DFT results

## Rb2LiAs (Cmcm)
HSE results
computed band gap: 1.29 eV

## tetragonal Ca3ScSn12 (P4/mmm)
r²SCAN results
formation energy: -0.33 eV/atom

## Ge4Te3S (P2/c)
r²SCAN + SOC results
valence spin splitting: 0.00 meV
valence spin splitting coefficient α: 0.00 eV Å
conduction spin splitting: 0.00 meV
conduction spin splitting coefficient α: 0.00 eV Å

## AgCu2SiF8 (P-1)
r²SCAN results
energy above hull: 78 meV/atom
cohesive energy: 4.11 eV/atom
density: 4.68 g/cm³